DFT results

DFT (r2SCAN) run on Pb₂GaNbO₆ in R3 finished: magnetic moment = 0.0 μB per atom
vdW-DF3-opt2 run on AsP in Pnma finished: magnetic moment = 0.0 μB per atom